r2SCAN with HSE06 band edges predicts that a B substitutional on O in ordered Mg0.5Zn0.5O (Pmc2_1) (an ordered alloy, on the 2a site with 2 Mg + 2 Zn neighbours at a mean 1.98 Å) (remark: an unsure finite-size correction; such peaks were too low in GaN) has a vertical emission energy for radiative electron capture by the +5 state of 1.49 eV.